Calculations on Ti5Co7 (P-3m1) with r²SCAN (remark: doubtful) yield a near-Fermi-level density of states (DOS, window half-width ≈ 0.4 eV) of 1.148 states/eV per atom, a near-EF spin polarization of -29.32 %, a modulus of rigidity (Hill average) of 45.39 GPa, a VRH Young's modulus of 124.1 GPa, an elastic stiffness coefficient c11 of 239.8 GPa and an elastic stiffness coefficient c12 of 132.7 GPa.
With HISS, we obtain for Nb4O5 (P42/nmc) a near-Fermi-level density of states (DOS, window half-width ≈ 0.4 eV) of 0.147 states/eV per atom.
With HSE06, we obtain for Ti3Pd4 (R-3) a near-Fermi-level density of states (DOS, window half-width ≈ 0.4 eV) of 0.580 states/eV per atom.
With PBEsol, we obtain for Cd substituting for Pd in MgPd3Au3 (P63/m) (1 in 12) a near-Fermi-level density of states (DOS, window half-width ≈ 0.4 eV) of 0.357 states/eV per atom.
Calculations on a Bi dopant on a Ge site (next to 5 Ge, 2 Mo and 3 W) in WMo4Ge10 (Fmmm) (1-in-30 replacement) with optPBE-vdW yield a near-Fermi-level density of states (DOS, window half-width ≈ 0.4 eV) of 0.273 states/eV per atom.
Calculations on a neutral Se interstitial in CuGeAsSe (R3m) (28-atom cell) with HSE06 yield a near-Fermi-level density of states (DOS, window half-width ≈ 0.4 eV) of 0.227 states/eV per atom.
With HSE12s, we obtain for Bi substituting for Sc (8-fold site) in Sc5Si3 (P63/mcm) (3.33% Bi) a near-Fermi-level density of states (DOS, window half-width ≈ 0.4 eV) of 0.469 states/eV per atom.
Calculations on a Se dopant on a Te site (site 1 of 2) in Sc4SbTe3 (C2/m) (1-in-18 replacement) with r2SCAN+D3(BJ)+SOC yield a near-Fermi-level density of states (DOS, window half-width ≈ 0.4 eV) of 0.685 states/eV per atom.